First-principles data

Task: estimate the DFT (LDA) result for CrAu$_4$ (I4/m) (spins parallel).
Answer: average volume per atom 16 Å^3/atom